Ti2FeIr2PdGa2 (P-4m2) / vdW-DF-cx / N(E) within ~0.4 eV of EF: 0.439 states/eV per atom
La₅B₂N₄O₂ (P1̄, triclinic), point defect Cl_O, on 1 of 4 sublattice sites / vdW-DF-C09 / N(E) within ~0.4 eV of EF: 0.267 states/eV per atom
AlB2-type TaB₂ (P6/mmm, hexagonal), point defect Sb_Ta, 12.5% Sb doping / optB88-vdW / N(E) within ~0.4 eV of EF: 0.344 states/eV per atom
Al2NP (P-4m2), C substituting for N, 1 in 8 / SCAN+rVV10 / N(E) within ~0.4 eV of EF: 0.185 states/eV per atom
Ca₂Pt₄GaSi₃ (P4̄m2, tetragonal) / HSE12s / N(E) within ~0.4 eV of EF: 0.411 states/eV per atom
TaV₂W₂Si₁₀ (I4/mmm, tetragonal), point defect Mo_W, 25% Mo doping / r²SCAN+SOC / N(E) within ~0.4 eV of EF: 0.273 states/eV per atom
VSnS₂Se₂ (Pm, monoclinic), point defect P_Se (site 1 of 4), 25% P doping / HSE06+D3(BJ) / N(E) within ~0.4 eV of EF: 0.109 states/eV per atom / spin polarisation of the electronic states near the Fermi level: 50.14 % / total spin moment ms of the cell: 3.124 μB / maximum local spin moment: 1.819 μB
B2 NiMn, point defect Ge_Mn, on 1 of 16 sublattice sites / PBEsol / N(E) within ~0.4 eV of EF: 0.830 states/eV per atom / spin polarisation of the electronic states near the Fermi level: -39.94 % / total spin moment ms of the cell: 63.9 μB / maximum local spin moment: 3.441 μB
Mg₆In₂N (P4/mmm, tetragonal), point defect Al_In, on 1 of 8 sublattice sites / r²SCAN+D3(BJ) / N(E) within ~0.4 eV of EF: 0.289 states/eV per atom
Zr7Te (Fm-3m), P substituting for Te, 1 in 4 / r²SCAN+SOC / N(E) within ~0.4 eV of EF: 1.121 states/eV per atom
CaNi2Zn3 (P6/mmm), Fe substituting for Ni, 1 in 12 / HSE06 (remark: doubtful) / N(E) within ~0.4 eV of EF: 0.363 states/eV per atom
C11b Cr₂Al (I4/mmm, tetragonal), point defect Be_Al, 11.1% Be doping / SCAN / N(E) within ~0.4 eV of EF: 0.680 states/eV per atom
TiCoSn (Pnma, orthorhombic) / HSE06 / N(E) within ~0.4 eV of EF: 0.359 states/eV per atom
NiCu₂Al (Cm, monoclinic) / PBEsol / N(E) within ~0.4 eV of EF: 0.508 states/eV per atom
Ba2TaRuO6 (P4/mmm), P substituting for O (next to 2 Ta), 1 in 24 / HSE06 / N(E) within ~0.4 eV of EF: 0.083 states/eV per atom / spin polarisation of the electronic states near the Fermi level: -92.63 % / total spin moment ms of the cell: 5 μB / maximum local spin moment: 0.833 μB
NbCrN (P4/nmm), Co substituting for Cr, 1 in 8 / r²SCAN+rVV10 (remark: doubtful) / N(E) within ~0.4 eV of EF: 0.400 states/eV per atom / spin polarisation of the electronic states near the Fermi level: 1.63 % / total spin moment ms of the cell: 3.494 μB / maximum local spin moment: 1.712 μB
Mo₆AgSe₈ (R3̄, rhombohedral) / vdW-DF / N(E) within ~0.4 eV of EF: 0.569 states/eV per atom
Y2Pt4InGa (P-3m1), Zn substituting for Pt (next to 3 Ga, 4 Pt and 4 Y), 25% Zn / r²SCAN+SOC / N(E) within ~0.4 eV of EF: 0.397 states/eV per atom
Pt₄S₃Se₃Te₂ (Cm, monoclinic) / rVV10 / N(E) within ~0.4 eV of EF: 0.358 states/eV per atom / modulus of rigidity (Hill average): 29.87 GPa / VRH-averaged elastic modulus E: 75.22 GPa / Poisson's ratio (Voigt–Reuss–Hill average): 0.259
niggliite (PtSn) / SCAN+rVV10 / N(E) within ~0.4 eV of EF: 0.359 states/eV per atom
CaPtN (P42/mmc), neutral N interstitial, 24-atom cell / r2SCAN / N(E) within ~0.4 eV of EF: 0.314 states/eV per atom
Hf₃Te₂ (I4/mmm, tetragonal), point defect S_Te, 5.56% S doping / HSE06+D3(BJ) / N(E) within ~0.4 eV of EF: 0.357 states/eV per atom
HfZr₂TiSi₈ (Amm2, orthorhombic), point defect Ta_Zr, 25% Ta doping / HSE06 / N(E) within ~0.4 eV of EF: 0.264 states/eV per atom
pyrochlore La₂Ir₂O₇, point defect P_O (next to 4 La), on 1 of 28 sublattice sites / r²SCAN+SOC / N(E) within ~0.4 eV of EF: 0.332 states/eV per atom
Ti4NbAl11 (P4mm), neutral Ti vacancy (site 4 of 4), 64-atom cell / vdW-DF / N(E) within ~0.4 eV of EF: 0.417 states/eV per atom
D022 TaPd3 (I4/mmm) / PBEsol / N(E) within ~0.4 eV of EF: 0.390 states/eV per atom
Zr₂VS₄Te₂ (Cm, monoclinic), neutral vanadium on the zirconium site (4-fold site), supercell size: 27 atoms / r²SCAN+D3(BJ) / N(E) within ~0.4 eV of EF: 0.382 states/eV per atom / spin polarisation of the electronic states near the Fermi level: 59.46 % / total spin moment ms of the cell: 5.384 μB / maximum local spin moment: 1.511 μB
Sc₄PAsBi₂ (P2/m, monoclinic), point defect V_Sc× (next to 2 As, 3 Bi and 1 P), supercell size: 32 atoms / HSEsol / N(E) within ~0.4 eV of EF: 0.243 states/eV per atom
IrCoCu₂Al₆ (P3m1, trigonal), point defect Pt_Ir, on 1 of 4 sublattice sites / vdW-DF / N(E) within ~0.4 eV of EF: 0.264 states/eV per atom
ScPt₄Al₃ (R3̄m, rhombohedral) / r2SCAN / N(E) within ~0.4 eV of EF: 0.292 states/eV per atom
Ni₃C (R3̄c, rhombohedral), point defect Be_Ni, on 1 of 24 sublattice sites / r2SCAN / N(E) within ~0.4 eV of EF: 0.543 states/eV per atom
full-Heusler HfNi₂Sn (Fm3̄m, cubic), point defect Ta_Hf, on 1 of 8 sublattice sites / optB88-vdW / N(E) within ~0.4 eV of EF: 0.492 states/eV per atom